DFT results

willemite-II N4Si3 in I-43d, N-site C (CN), substituted fraction x = 1/16 by PBE+D3 (remark: doubtful) => net spin moment of the cell 1 μB
AlN, (0001) film, about 15 Å thick by DFT (LDA) => ionization potential 5.55 eV
GaAlAs2 in Pmn21, (110) surface, 10.8 Å film by PET-MAD-S 1.6 (machine-learned potential) => surface energy 1.23 J/m²
HfS5Se3Sn3 in Cm by DFT (LDA) (remark: doubtful: the gap is so narrow that the bands may be inverted) => mean electron mass 0.59 electron masses